HSE06 (relaxed in HSE06) gives an O vacancy capturing one H in amorphous In-W-O (In:W = 5:1) (11 sampled sites that can trap electrons, Fermi level at the conduction band minimum) (remark: a learned potential made the glass; not checked against measurements; single trapped electrons weren't searched, and may be lower in hybrids) a share of sites whose stable charge is +1 of 100 %.

r2SCAN+rVV10 gives zinc blende AlN co-doped with 8.33% B and 8.33% Gd on the cation sites (stress-free, one quasi-random Al40B4Gd4N48 cell) (remark: not checked against measurements) an energy relative to the wurtzite phase of 50.3 meV per formula unit.

r2SCAN molecular dynamics gives the recoil ejection of TiCl from the surface of pristine TiN(100) after an uptake of 8.4 Cl atoms nm⁻² (kick along the outward normal to the group TiCl as a whole, which has 5 Ti-N bonds to the surface and whose Ti lies 2.21 Å below the highest atom, 0.71 nm² cell at 0 K, one trajectory after a recoil of 10.87 eV) a gain in potential energy (at 224.99 fs) of 7.67 eV.

r²SCAN gives dissolved Y in cubic OsAl [Pm-3m, no. 221] (rich limits set by the pure elements or spontaneous vacancies, ignoring other compounds) (remark: this method missed its lab check; this route is in doubt) an equilibrium activation energy of diffusion by Os vacancies, from its most stable site (Os-rich) of 4.12 eV, an equilibrium activation energy of diffusion by Al vacancies, from its most stable site (Os-rich) of 5.97 eV, an equilibrium activation energy of diffusion by Os vacancies, from its most stable site (Al-rich) of 3.09 eV and an equilibrium activation energy of diffusion by Al vacancies, from its most stable site (Al-rich) of 8.48 eV.

optB88-vdW//rev-vdW-DF2 predicts that the reaction HCl* → Cl* + H* on Si-terminated PtSi(011) (axes b < a < c) precovered with 6.3 Cl per nm² (1.58 nm² cell) (remark: the same calculation in rev-vdW-DF2 missed its lab check on clean surfaces' barriers; the surface itself rearranges) has an activation barrier from the adsorbed reactant of 0.71 eV, an energy of the transition state relative to the gas-phase reactant of 0.50 eV and an energy of the transition state less that on the clean surface, both relative to the gas of 0.61 eV.

r²SCAN predicts that bismuth on the aluminum site in Ga<sub>7</sub>AlAs<sub>8</sub> [F-43m] (chemically ordered alloy) has a unpaired electrons (charge +2) of 0.0, a unpaired electrons (charge +1) of 1, a unpaired electrons (charge 0) of 0.0 and a local moment on the Bi atom (charge +1, in its PAW sphere) of 0.00 μB.

PBEsol ΔSCF on r2SCAN+rVV10 geometries gives a C atom (in CH3; bonded to 3 H, and to Au of the surface) of the adsorbed product of the step AlMe3 → AlMe2* + Me* on pristine gold (111) substrate (coverage 0.86 per nm²) (remark: its lab check passed, but had no case like this; the real surface's full reconstruction is left out; the product may have lower forms) a core-level C 1s binding energy (from the Fermi level, calibrated to one measured line) of 282.88 eV.

r2SCAN+rVV10//rev-vdW-DF2 predicts that the decomposition of SiCl4* to SiCl3* + Cl* over silicon-terminated Mo3Si(110) with preadsorbed oxygen (16.3 atoms/nm²) (1.35 nm² cell) (remark: the same calculation in rev-vdW-DF2 missed its lab check on clean surfaces' barriers; the surface itself rearranges; the layer rearranges into a lower form than its reference; the barrier may be too high, as the path starts above the reactants' lowest state; counts from the reactant's rearranged layer; the top may be too high, as its layer is in a higher form than the reactant's; the search may have missed a lower arrangement of the layer; may include a further rebuilding of the surface; the barrier may be too low, as DFT didn't follow the whole path; a lower path may have been missed) has an activation barrier from the adsorbed reactant of 1.57 eV.

HSE06 + one-dimensional multiphonon theory gives Al on N's site in wurtzite AlN [P63mc] (net spin 1 μB at charge +3 and 0 μB at charge +2, in a metastable form at charge +2) (remark: one charge is never the lowest (negative U); other routes probably dominate; such values missed their lab check badly, and real capture can be far faster) a direct multiphonon capture cross-section at 300 K (electron capture at charge +3) of 2.2e-24 cm², a direct multiphonon capture cross-section at 450 K (electron capture at charge +3) of 1.5e-23 cm², a direct multiphonon capture coefficient at 300 K (electron capture at charge +3) of 4.6e-17 cm³/s and an activation energy of the capture cross-section near 300 K (electron capture at charge +3) of 0.09 eV.

r²SCAN gives the Si_Zr-C_O associate in monoclinic ZrO2 (charge -2, at a 4-fold site of O, C1 symmetry, atom: the defect's Si, with 3 O and 1 C as neighbours) (remark: the structure may be metastable in r2SCAN) a single-atom (Einstein) wavenumber (stiffest axis, with all other atoms held) of 587 cm-1, a single-atom (Einstein) wavenumber (middle axis, with all other atoms held) of 579 cm-1 and a single-atom (Einstein) wavenumber (softest axis, with all other atoms held) of 504 cm-1.

HSE06 at r2SCAN's lattice gives the Y_Zr-N_O associate in ordered Hf0.5Zr0.5O2 [Pc, no. 7] (polar orthorhombic phase, Hf and Zr in alternate (001) planes, charge +1, at a 3-fold site of O, C1 symmetry) a bond length N-O (at the defect) of 1.353 Å.

HSE06 predicts that the V_Al-C_Al associate in corundum (Al2O3) (charge +3, spin 5/2, about C1 symmetry, nucleus: O with 3 Al at 1.86 to 1.94 Å, 8.9 Å from the atom with the most spin, mean of 2 alike) has an isotropic ¹⁷O hyperfine coupling a of -9.53 MHz, an axial ¹⁷O hyperfine coupling b (A∥ = a + 2b) of -24.1 MHz, a quadrupole coupling eQVzz/h of ¹⁷O of -13.0 MHz, a field-gradient asymmetry η of 0.21, a net spin on the atom (in its Voronoi cell) of 0.774 electrons and a net s spin on the atom (in its PAW sphere) of 0.012 electrons.

HSE06 predicts that Al on Y's site next to Ge on Y's site in cubic Y2O3 [Ia-3] (charge 0, spin 1/2, on the Y site with 6 O at a mean 2.28 Å and the Y site with 6 O at a mean 2.28 Å, about C1 symmetry) (remark: this charge is never the stable one) has a net spin on all the Al atoms of 0.00 electrons, a net spin on all the Ge atoms of 0.50 electrons, a net spin on all the O atoms of 0.47 electrons and a net spin on all the Y atoms of 0.03 electrons.

r2SCAN molecular dynamics predicts that the recoil ejection of F from the surface of reconstructed amorphous HfO2 with F (kick along the outward normal to the F atom, which has 2 F-Hf bonds to the surface and lies 1.66 Å below the highest atom, 1.19 nm² cell at 0 K) (remark: not checked against measurements; the fragment may still share charge with the slab where its flight was stopped; a learned potential made the glass) has a threshold recoil energy of 9.86 eV and a ratio of the threshold recoil energy to the frozen-atom removal energy of 1.31.

r2SCAN with semicore states predicts that an O atom (bonded to 1 In and 3 Zn at 1.93 to 2.11 Å) in amorphous In-Zn oxide (In:Zn = 1:2) (defect-free, quenched sample 4) (remark: such values missed their lab check; a learned potential made the glass) has a quadrupole coupling C_Q of ¹⁷O of 2.80 MHz.

r²SCAN predicts that a Si dangling bond (backed by three C) near the interface of SiO2 on the polar faces of 4H-SiC (model 3) (0.6 Å into the 4H-SiC from interface 1, the Si face, (0001), of 4H-SiC against SiO2, total charge 0, reaction: Si• + H2O → Si-OH + H) (remark: one path at one site in one model; the released atom ends up bonded, not free; not checked against measurements) has a reaction energy (final less initial state) of -2.39 eV.

r²SCAN gives an O atom (bonded to 4 Zn; 3.74 Å from the defect) at interstitial H (charge +1; as a hydroxyl; nearest metals Zn at 2.3 Å, Zn at 2.5 Å, Zn at 2.5 Å, Zn at 2.6 Å and Zn at 2.7 Å) in amorphous GaZnO_x (Ga/Zn = 1/5) (remark: not checked against measurements; a learned potential made the glass; without the cell's charged background, about 0.2 eV higher per unit of positive charge; with the core hole its sign may differ) an initial-state O 1s binding-energy shift (relative to its element's mean in the defect-free film) of -0.02 eV and an initial-state O 1s binding-energy shift (relative to the same atom without the defect) of 0.14 eV.

rev-vdW-DF2 gives the band of the antisymmetric deformation of CH3 bonded to Si (6 modes per cell) at the reacting site before the step O-SiMe3* + Al2Me6 → O-Al2Me5* + SiMe4 (earlier: SiMe3(NMe2) binds at O-H and loses NMe2 as HNMe2) on α-cristobalite SiO2(101) slab bearing 4.9 single silanols (≡Si-OH) per square nanometer of surface (1.6 nm² cell) (remark: such values missed their lab check in r2SCAN+rVV10) a harmonic wavenumber (intensity-weighted mean) of 1415 cm-1.

r²SCAN predicts that Cl_Se-doped wurtzite CdSe (P63mc, 6.25% of Se sites, 1.1×10²¹ cm⁻³) (periodic array of neutral dopants, at the undoped r2SCAN+rVV10 lattice, no spin-orbit coupling) (remark: the same calculation in HSE06 missed its lab check) has a calculated change in the band gap on doping (between the host-like band edges) of -0.100 eV.

LDA gives tetragonal P42/nmc Hf0.5Zr0.5O2 with Sc substituting 6.25% of the cation sites and H substituting 3.12% of the anion sites (stress-free, one quasi-random Hf15Zr15Sc2O62H2 cell) (remark: the same calculation in r2SCAN+rVV10 missed its lab check) an energy relative to the polar Pca21 phase of 34.2 meV per formula unit.

r2SCAN+rVV10 predicts that layered hexagonal (held flat) Zn0.67Mg0.33O with In on 4.17% of the cation sites and compensating vacancies on 2.08% of the cation sites (stress-free, one quasi-random Zn29Mg16In2O48 cell) (remark: not checked against measurements) has an energy relative to the wurtzite phase of 15.7 meV per formula unit.

rev-vdW-DF2 predicts that (CH3)3CNH2 on the (110) surface of molybdenum precovered with 5.3 iodine atoms per nm² (1.12 nm² cell) (remark: this method missed its lab check on clean surfaces) has an adsorption energy (negative if bound) of -0.72 eV and a change in adsorption energy from the clean surface (positive if weaker) of 0.62 eV.

r2SCAN+rVV10 on r2SCAN geometries predicts that amorphous Y2Si2O7 with one added Mo atom (charge +5, Fermi level at mid-gap, mean over cells' lowest sites) (remark: not checked against measurements; a learned potential made the glass) has a solution energy (against bulk Mo) of 4.81 eV and a solution energy (against a free Mo atom) of -1.17 eV.

r²SCAN predicts that the point defect F_i in cubic V [Im-3m, no. 229] (most stable site, F next to 6 V) (remark: run without spin, though r2SCAN would give the crystal moments; rough, from a coarse k-mesh) has a relaxation volume of 8.3 Å³.

rev-vdW-DF2 gives the reaction TiCpCl3* → TiCl3* + (Cp)* on Al-terminated Al3Ti(110) precovered with 7.1 CH3 per nm² (1.4 nm² cell) (remark: this method missed its lab check on clean surfaces' barriers; the layer has a lower arrangement that the search missed; the program warned about an electronic state; the layer rearranges into a lower form than its reference; the search may have missed a lower arrangement of the layer; the layer is metastable; only an estimate, as no saddle converged) an energy of the transition state relative to the gas-phase reactant of 3.12 eV.

r2SCAN+rVV10 predicts that Sb_3 adsorbed on pristine β-Si3N4(0001) (lowest heaped or upright form) (remark: the surface is metastable, as it has a lower form) has a shortest Sb-Sb distance within the cluster of 2.79 Å, a shortest distance to a surface N atom of 2.07 Å, a net Bader charge on the cluster of 0.69 e, a net Hirshfeld spin moment on the cluster of 0.9 μB and an adhesion energy against the free cluster frozen in this shape (positive if bound) of 3.87 eV.

r2SCAN on HSE06 geometries gives the point defect Mn_Ga in monoclinic InGaZnO4 [P2/m, no. 10] (Ga and Zn ordered in rows, charge -1, spin 5/2, about Cs symmetry, nucleus: O with 2 Zn at 1.93 Å, 1 Ga at 2.01 Å and 1 Mn at 2.06 Å, 2.06 Å from the atom with the most spin) a quadrupole coupling eQVzz/h of ¹⁷O of 1.17 MHz and a net spin on the atom (in its Voronoi cell) of 0.076 electrons.

binary-encounter-Bethe (BEB) theory on G0W0 levels//ωB97X-D3(BJ) gives gaseous Ge(SH) (name: (sulfanyl)germanium) (remark: not checked against measurements) a total electron-impact ionization cross section at 8 eV of 0.121 Å², a total electron-impact ionization cross section at 10 eV of 0.573 Å², a total electron-impact ionization cross section at 12 eV of 1.53 Å², a total electron-impact ionization cross section at 15 eV of 3.03 Å², a total electron-impact ionization cross section at 20 eV of 5.19 Å² and a total electron-impact ionization cross section at 30 eV of 7.58 Å².

RPBE//rev-vdW-DF2 predicts that the conversion of adsorbed N2H4 to 2 NH2 adsorbates on acac/Ru(10-15) at a surface ligand density of 1.8 nm⁻² (1.69 nm² cell, acac: acetylacetonate) (remark: not checked against measurements) has a reaction energy (each species adsorbed separately) of -1.78 eV.

dielectric-dependent range-separated hybrid r2SCAN gives I adatom on a freestanding 2H-MoSe2 monolayer (remark: such values missed their lab check) a transition level above valence band (+1/0) of 0.23 eV, a transition level below conduction band (+1/0) of 2.21 eV, a transition level relative to the vacuum level (+1/0) of -5.76 eV, a transition level above valence band (0/-1) of 1.43 eV, a transition level below conduction band (0/-1) of 1.00 eV and a transition level relative to the vacuum level (0/-1) of -4.55 eV.

HSE06 on r2SCAN geometries gives an extra Mn atom in amorphous Si2N2O (charge +1, mean over cells) (remark: not checked against measurements; a learned potential made the glass; the guest binds to a flaw of the glass in some cells; may be too low, as a lower state was found; a lower path may be missing) a barrier to migrate 10 Å from its lowest site of 1.96 eV.

DD-RSH-CAM + a hydrogenic model with r2SCAN's band mass predicts that the point defect Bi_Cd in wurtzite CdSe [P63mc, no. 186] (remark: spin-orbit coupling matters here, and is left out) has a transition level above valence band (+1/0) of 2.09 eV and a transition level below conduction band (+1/0) of 0.02 eV.